First-principles data

ωB97M-V/SMD//B3LYP-D4 with 12 explicit outer waters run on aqueous species Zn(NH2OH)3(H2O)3²⁺, octahedral, singlet, ligand bound by 1 O on N and 2 amine N, protonated at O on N ×2 and amine N; ligand, in any protonation state: hydroxylamine (remark: a structure keeps a stray imaginary mode) finished: sum of IAO charges on the outer-shell water molecules = 0.31 e
ωB97M-V/SMD//B3LYP-D4 with 12 explicit outer waters run on water-solvated [Pt(NO3)(OH)3(H2O)2] complex, octahedral, singlet, ligand bound by 1 O; ligand, in any protonation state: nitrate finished: sum of IAO charges on the outer-shell water molecules = 0.02 e
ωB97M-V/SMD//B3LYP-D4 with 12 explicit outer waters run on [In(C6H18N4)(H2O)2]3+ in water, octahedral, singlet, ligand bound by 4 amine N; ligand, in any protonation state: triethylenetetramine finished: sum of IAO charges on the outer-shell water molecules = 0.54 e
ωB97M-V/SMD//B3LYP-D4 with 12 explicit outer waters run on aqueous [Cd(C2H7O7P2)(H2O)4]⁺, octahedral, singlet, ligand bound by 1 alcohol OH and 1 phosphoryl O, protonated at coordinated alcohol O and phosphoryl O ×3; ligand, in any protonation state: 1-hydroxyethane-1,1-diphosphonate finished: sum of IAO charges on the outer-shell water molecules = 0.47 e
ωB97M-V/SMD//B3LYP-D4 with 12 explicit outer waters run on aqueous-phase [La(C3H2O4)2(H2O)7]−, tricapped trigonal prismatic, singlet, ligand bound by 2 carboxyl O; ligand, in any protonation state: malonate finished: sum of IAO charges on the outer-shell water molecules = -0.32 e
ωB97M-V/SMD//B3LYP-D4 with 12 explicit outer waters run on [VO(C6H5O2)2(H2O)2]+ (solvent: water), octahedral, singlet, ligand bound by 2 phenolic O and 1 phenolic OH, protonated at coordinated phenolic O and phenolic O; ligand, in any protonation state: catecholate finished: sum of IAO charges on the outer-shell water molecules = 0.45 e
ωB97M-V/SMD//B3LYP-D4 with 12 explicit outer waters run on aqueous-phase [Mn(C2O4)(OH)(H2O)3]−, octahedral, sextet, ligand bound by 2 carboxyl O; ligand, in any protonation state: oxalate finished: sum of IAO charges on the outer-shell water molecules = -0.21 e
ωB97M-V/SMD//B3LYP-D4 with 12 explicit outer waters run on [Pb(C6H4O2)2]²⁻ dianion in the aqueous phase, seesaw, singlet, ligand bound by 4 phenolic O; ligand, in any protonation state: catecholate finished: sum of IAO charges on the outer-shell water molecules = -0.69 e
ωB97M-V/SMD//B3LYP-D4 with 12 explicit outer waters run on aqueous [MoO3(HPO4)]²⁻, tetrahedral, singlet, ligand bound by 1 phosphoryl O, protonated at phosphoryl O; ligand, in any protonation state: phosphate finished: sum of IAO charges on the outer-shell water molecules = -0.45 e
ωB97M-V/SMD//B3LYP-D4 with 12 explicit outer waters run on water-solvated [Zr(C6H10NO4)(OH)(H2O)2] complex, capped octahedral, singlet, ligand bound by 2 alcohol O, 1 amine N and 1 carboxyl O; ligand, in any protonation state: bicinate finished: sum of IAO charges on the outer-shell water molecules = -0.17 e
ωB97M-V/SMD//B3LYP-D4 with 12 explicit outer waters run on [La(H2PO4)2(H2O)6]+ (solvent: water), square antiprismatic, singlet, ligand bound by 2 phosphoryl O, protonated at phosphoryl O ×4; ligand, in any protonation state: phosphate finished: sum of IAO charges on the outer-shell water molecules = 0.36 e
ωB97M-V/SMD//B3LYP-D4 with 12 explicit outer waters run on aqueous [Sr(C2H7O7P2)(H2O)6]⁺, square antiprismatic, singlet, ligand bound by 2 phosphoryl O, protonated at alcohol O and phosphoryl O ×3; ligand, in any protonation state: 1-hydroxyethane-1,1-diphosphonate finished: sum of IAO charges on the outer-shell water molecules = 0.50 e